Simulation summary

Ag2AuIn [P4/mmm] / SevenNet-0 (machine-learned potential) (remark: doubtful: the cell and its end members may not have kept one structure) / formation energy referenced to the Pm-3m phases of Ag<sub>3</sub>In and Au<sub>3</sub>In -30.86 meV per atom